Simulation summary

- Fe13Co2Pt in P4/mmm, substitutional Ni impurity at the Fe site (site 4 of 4), x_Ni = 7.69%: DFT-LDA density of states within about 0.4 eV of the Fermi energy 1.003 states/eV per atom, spin polarization near EF -27.95 %, total spin magnetic moment of the cell 35.03 μB, highest spin moment of any atom 2.603 μB
- TaNb2N3 in Imm2, substitutional C impurity at the N site (site 4 of 4), 1-in-12 replacement: SG4 density of states within about 0.4 eV of the Fermi energy 0.252 states/eV per atom
- Ag2GaSnSe4 in I-4: r2SCAN meta-GGA density of states within about 0.4 eV of the Fermi energy 0.310 states/eV per atom
- ordered Hf0.5Zr0.25Ti0.25N in P4/mmm, substitutional Nb impurity at the Zr site, 1-in-4 replacement: r2SCAN meta-GGA density of states within about 0.4 eV of the Fermi energy 0.366 states/eV per atom